With r2SCAN with HSE06 band edges, we obtain for Cd on BeTe(001) (remark: this method failed a lab check: a barrier's change between two contacts on one III–V crystal; this method failed a lab check: a barrier's change between two nitrides or other such compounds on Si or Ge) a Schottky barrier to the conduction band of 1.95 eV and a Schottky barrier to the valence band of 0.460 eV.
Calculations on a film of Fm-3m hafnium nitride (100) on F-43m beryllium sulfide (100) with r2SCAN+rVV10 with HSE06 band edges (remark: this method failed a lab check: a barrier's change between two metals on one substrate) yield a Schottky barrier to the conduction band of 1.07 eV and a Schottky barrier to the valence band of 3.01 eV.